6R-TaSe2: theory against experiment

### Lattice constant a
| source | value | notes |
|---|---|---|
| PBE+D3(BJ) | 3.433 Å | calculated |
| rVV10 | 3.514 Å | calculated |
| r2SCAN+D3(BJ) | 3.466 Å | calculated |
| rev-vdW-DF2 | 3.46 Å | calculated |
| r2SCAN+rVV10 | 3.469 Å | calculated |
| expt. | 3.455 Å | 6R |

### Lattice constant c
| source | value | notes |
|---|---|---|
| rVV10 | 38.17 Å | calculated |
| r2SCAN+D3(BJ) | 37.86 Å | calculated |
| PBE+D3(BJ) | 36.92 Å | calculated |
| rev-vdW-DF2 | 37.72 Å | calculated |
| r2SCAN+rVV10 | 38.01 Å | calculated |
| expt. | 37.9 Å | 6R, phase reported at Ta excess x 0.03-0.25 |